Simulation summary

* 3C-carborundum (F-43m, cubic), indium-for-silicon substitution, -1 charge state, 1 × 10²⁰ defects per cm³, at 300 K within the relaxation time approximation, excluding scattering by free carriers: r²SCAN + T-matrix and Boltzmann transport (remark: this method missed its lab check on dopants that give free carriers; the defect's scattering is probably a little low; may not be converged in the phonon mesh) phonon frequency (below which 50% of the heat is carried) 2.6 THz, phonon mean free path (below which 50% of the heat is carried) 700 nm